r2SCAN-L run on TaRh3 (P63/mmc) finished: density of states within about 0.2 eV of the Fermi energy = 0.697 states/eV per atom
r2SCAN run on Zn5Cu2Rh (C2/m), V_{Zn} (q = 0) (next to 4 Rh and 8 Zn), 32 atoms per supercell, pure elements as reference finished: formation enthalpy = 0.8 eV